Calculations on ordered In0.75Al0.25P in Pm (lattice parameters set to In3AlAs4 values) with PBEsol yield a mean electron mass of 0.05 electron masses.

With SevenNet-l3i5 (machine-learned potential), we obtain for Ba2SrZr3O9 in Pmm2 a volume of 15 Å³ per atom.